Simulation summary

compound  symmetry  case  theory  remark  result
GeMnSc  #129  -  PET-OMat-S (machine-learned potential)  -  lowest ω_opt(Γ) (< 0 if imaginary) 121.0 cm^-1
(0 0 1) O4RuY surface  #14  3.6 Å thick layer  HSE06  -  electronic density of states near the Fermi level (within about 0.2 eV) 0.309 states/eV per atom
BaMnWO6  P312  (11-20) surface, 5.1 Å film  LDA+U  -  net magnetic moment μ 0.33 μB per atom
SiTa2  #140  -  MVS  -  electronic density of states near the Fermi level (within about 0.4 eV) 0.488 states/eV per atom
(1 0 0) NiPd3 surface  #139  3.8 Å thick layer  MEAM (force field)  -  E_surf 1.71 J/m^2
In3GaSe4  Cm  sheet, 1 layer  PET-OMAD-S+D3(BJ) (machine-learned potential)  -  cleavage energy Ecl 0.49 J/m^2
WMo2Si6  Fmmm  (001) surface, 13.6 Å film  HSE12+SOC  -  vacuum work function 4.04 eV
PtS6Sn2  #12  -  GAM  doubtful  harmonic average of the effective mass of holes over crystal directions 1.333 mₑ
(1 0 0) Ge2Nb2Ti surface  #127  6.7 Å thick layer  r2SCAN  -  calculated energy gap 0.00 eV
Bi2Te3  R3m  sheet, 2 layers  LDA  -  harmonic average of the effective mass of holes over crystal directions 0.232 mₑ
(1 0 0) Ir8Pt surface  #139  16.3 Å thick layer  PBEsol  -  vacuum work function 5.07 eV
Ga4S2SeTe  #6  -  rVV10  -  volume per atom 25.8 A^3/atom
Sc2NbZn  P4/mmm  -  r2SCAN  -  formation enthalpy -0.12 eV per atom
AlBaGa2Zn  #119  neutral point defect V_Ba, 25-site supercell  SOGGA  -  electronic density of states near the Fermi level (within about 0.4 eV) 0.390 states/eV per atom
Ti2W  I4/mmm  neutral W vacancy, 27-atom cell  r2SCAN  -  electronic density of states near the Fermi level (within about 0.4 eV) 1.490 states/eV per atom
RuPdO4  Cmmm  (010) surface, 9.5 Å film  mBEEF  -  electronic density of states near the Fermi level (within about 0.2 eV) 0.918 states/eV per atom
C6CuFeK2N6  #2  -  PBEsol+SOC  -  largest on-site spin moment 0.591 μ_B; highest atom-resolved orbital moment mL in absolute value 0.087 μ_B
K3CrO8  I-42m  -  M06-SX  -  calculated largest energy gap near the Fermi level 4.328 eV; calculated electronic gap between occupied and empty levels 4.328 eV; largest on-site spin moment 1.653 μ_B
Y2Rh4AlGe3  P-4m2  Au substituting for Rh (site 1 of 3), 12.5% Au  PBEsol  -  electronic density of states near the Fermi level (within about 0.4 eV) 0.590 states/eV per atom
Ga3La2Rh4Zn  #115  point defect Li_Zn, 1 out of 4  r2SCAN  -  unit-cell edge length a 4.315 angstrom; lattice constant c 10.06 angstrom; average distance from the impurity site to the 4 nearest atoms 2.575 angstrom; volume change per atom -0.114 %
Co2MnSn  #225  point defect Ni_Co, 1 out of 16  LDA  doubtful: it includes the strain energy of another functional's geometry  substitution energy 0.11 eV
(1 1 0) CuNi2Ti surface  #123  8.6 Å thick layer  r2SCAN+rVV10  -  E_surf 2.06 J/m^2
(10-10) MnNiSn surface  #194  11.2 Å thick layer  PBEsol  -  net magnetic moment μ 1.16 μB per atom
IrNi3Si4Zr2  #115  point defect Hf_Zr, 1 out of 8  SCAN+rVV10  -  electronic density of states near the Fermi level (within about 0.4 eV) 0.379 states/eV per atom